[r²SCAN] Ga3AlN4 [Cm] (remark: signs depend on the cell's orientation): electronic part of the linear electro-optic coefficient r53 = 0.05 pm/V